PBEsol ΔSCF on r²SCAN+rVV10 geometries gives a C atom (bonded to 3 H and C; C-C 1.53 Å; 0.3 Å below the adsorbate-free surface's top heavy atom) of intact adsorbed GaEt3 on pristine surface of amorphous InGaZnO4 (coverage 0.86 per nm²) (remark: not checked against measurements; one small patch, and a learned potential made the glass; partly dissociated, with a bond stretched by over 18%; at best metastable, as a reacted form is lower) a ΔEB(C 1s) relative to C bound to 3 H and C in the free Ga(C2H5)3 molecule of -0.18 eV. RPBE on rescaled PBEsol geometries gives the step along [1-11] on the (110) surface of MoSi2 (C11b structure, unreconstructed, one layer high, from the vicinal (3 2 -1) surface with terraces 9.8 Å wide, second lowest-energy edge termination in PBEsol at midway chemical potentials, whose least coordinated atom is Si with 5 neighbours, with 1 more Si atom per period than the crystal and its terraces would have) (remark: the same calculation in r2SCAN+rVV10 missed its lab check) a ledge energy per edge period with μ at the mean of its pure-element bounds of 718 meV, a ledge energy per unit length at the centre of the chemical potential window set by the pure elements of 157.5 meV/Å, a formation energy per step period at the chemical potential of elemental molybdenum of 1068 meV and a formation energy per step period at the chemical potential of elemental silicon of 369 meV. PBE0-D3(BJ) predicts that gaseous CH2CHCHO has a dipole moment (magnitude) of 3.36 D, a highest occupied molecular orbital energy of -7.61 eV, a calculated HOMO-LUMO gap of 5.67 eV, a zero-point vibrational energy (ZPVE) of 161.5 kJ mol⁻¹ and a standard molar entropy at 298 K of 278 J/(mol K). r²SCAN+rVV10 predicts that an MFM capacitor of tetragonal (P4mm) KNbO3 (001) with its Ru-terminated RuAl(001) top and bottom electrodes shorted (17 cation planes thick, ending in KO, CsCl-type RuAl strained to fit the film, abrupt single-domain model, at the interface that the polarization points toward) (remark: not checked against measurements; the electrode is strained by up to 5.8%) has an areal density of O(film)–Ru(electrode) contacts of 6.3 per nm², a shortest O(film)–Ru(electrode) distance of 2.12 Å, an average O(film)–Ru(electrode) contact distance of 2.12 Å, an areal density of K(film)–Ru(electrode) contacts of 31.7 per nm², a shortest K(film)–Ru(electrode) distance of 2.66 Å and an average K(film)–Ru(electrode) contact distance of 3.45 Å. scalar-relativistic CCSD(T) gives the magnesium–chlorine neutral-atom pair in isolation (lowest electronic state found, relative to the separate atoms) (remark: not checked against measurements) an interatomic potential at 0.4 Å of 997.4 eV, an interatomic potential at 0.45 Å of 755.6 eV, an interatomic potential at 0.5 Å of 558.5 eV, an interatomic potential at 0.6 Å of 314.7 eV, an interatomic potential at 0.7 Å of 189.2 eV and an interatomic potential at 0.8 Å of 120.9 eV. r²SCAN+rVV10 gives the etch step (*N)2(*NH)SiF + HF(g) + H2O(g) → (*N)(*NH)SiF2 + *NH + H2O(g) (HF breaking the Si-N back bond (to *N), with H2O as the proton's relay) on β-Si3N4(0001) with 6.0 OH and 6.0 NH per nm² (1.50 nm² cell) (remark: not checked against measurements; a better way to the gas may need less; the surface is metastable, as it has a lower form) a reaction energy of the product desorption step of 0.54 eV. rev-vdW-DF2//r²SCAN+rVV10 predicts that H2O adsorbed on bare monoclinic ZrO2(-111) (coverage 0.75 per nm², intact) (remark: at best metastable, as a reacted form is lower in r2SCAN+rVV10) has an adsorption energy E_ads (negative = exothermic) of -1.18 eV. r2SCAN predicts that an O atom (bonded to 4 In; 2.95 Å from the defect) at interstitial H (charge -1; as a hydroxyl; nearest metals In at 2.7 Å, In at 2.7 Å, In at 2.8 Å, In at 3.0 Å and In at 3.1 Å) in amorphous form of In2O3 (remark: not checked against measurements; a learned potential made the glass; it may ionize in a larger cell; metals trap two of the electrons, and in HSE06 such forms are almost never as stable as charge +1; without the cell's charged background, about 0.2 eV higher per unit of positive charge; with the core hole its sign may differ) has an O 1s XPS binding energy shift (initial-state approximation) referenced to the mean of all O sites in the defect-free film of 0.04 eV and an initial-state O 1s core-level binding energy shift relative to the same atom in the defect-free structure of 0.00 eV. scalar-relativistic LDA predicts that the lanthanum–tungsten neutral-atom pair in isolation (lowest electronic state found, relative to the separate atoms) (remark: not checked against measurements; lacks spin-orbit coupling, which matters here) has an interatomic potential at 1.1 Å of 186.6 eV, an interatomic potential at 1.2 Å of 116.7 eV, an interatomic potential at 1.3 Å of 72.15 eV, an interatomic potential at 1.4 Å of 43.40 eV, an interatomic potential at 1.5 Å of 24.72 eV and an interatomic potential at 1.6 Å of 12.77 eV. HSE06 ΔSCF on r²SCAN+rVV10 geometries predicts that an O atom (in C3H5O2; bonded to C, and to Si of the surface) of reacted EtCOOH (split into C3H5O2 (on Si) and H (on O)) on dried amorphous SiO2 surface with strained, exposed Si and a free OH density of 1.4 nm⁻² (coverage 0.69 per nm²) (remark: not checked against measurements; one small patch, and a learned potential made the glass; the surface is metastable, as it has a lower form; other products may be lower) has a core-level O 1s binding-energy shift (relative to O bonded to C in gaseous EtCOOH) of 1.03 eV. rev-vdW-DF2//r²SCAN+rVV10 gives the removal of one surface atom as Cu(g) on initially bare Cu(110), after adsorbing 5.6 O per nm² (0.72 nm² cell) (remark: not checked against measurements; a rebuilt layer, which a real surface needn't reach; an upper bound) a minimum removal energy over the sites sampled, any ligands coming from the surface of 3.68 eV. HSE06 ΔSCF gives a Hf atom (bonded to 7 O at 2.02 to 2.64 Å; 0.8 Å into the amorphous HfO2 from the interface) in a stack of bilayer of a-HfO2 on top of a-InGa3Zn2O8 (remark: atoms' shifts narrowly missed their lab check; one small model of the interface; the frozen core made Hf's shifts 21% too large in test molecules) a Hf 4f CLS vs. mean BE inside a-HfO2 of 0.07 eV. r2SCAN gives an O atom (bonded to 1 In, 2 Ga and 1 Zn at 1.84 to 2.25 Å) in amorphous In-Ga-Zn-O (In:Ga:Zn = 2:3:1) (defect-free, quenched sample 2) (remark: such values missed their lab check; a learned potential made the glass) a ¹⁷O NMR quadrupolar coupling parameter C_Q of 3.01 MHz and an asymmetry ηQ of the quadrupole coupling tensor of 0.46. ωB97X-D3(BJ) predicts that the addition reaction MoO2I2 + BH3 → MoH(O)(BH2O)I2 in the gas phase has a Hirshfeld charge of Mo in the first reactant of 0.75 e, a reacting B-H bond distance in reactant 2 of 1.20 Å, a second-reactant Mayer bond order for the B–H bond that undergoes reaction of 0.98 and a Hirshfeld charge on B in the second reactant of 0.18 e. ωB97M-V//ωB97X-D3(BJ) gives gaseous WF5(NHMe) (name: pentafluoro(methylamido)tungsten) (remark: not checked against measurements) a VIE of 10.73 eV, an EA (vertical) of 2.20 eV, an electron affinity (adiabatic) of 2.69 eV and an anion vertical detachment energy of 3.22 eV. LDA on r²SCAN+rVV10 geometries gives an orthorhombic (Pca2_1) HfO2(001) ferroelectric capacitor with Mo(110) electrodes at zero bias (8 cation planes thick, bcc Mo strained to fit the film, abrupt single-domain model, polarization counted from cubic fluorite) (remark: not checked against measurements) an out-of-plane electric field Ez inside the film (negative if antiparallel to P) of 1.2 MV/cm.